Calculated properties

PBEsol+SOC predicts that Sc3Ir2Ag [P4/mmm] (remark: doubtful: it includes the strain energy of another functional's geometry) has an energy of formation of -0.8 eV per atom.
HSE06 hybrid DFT gives BaMgSO [Cmcm] a volume of 20 Å³ per atom.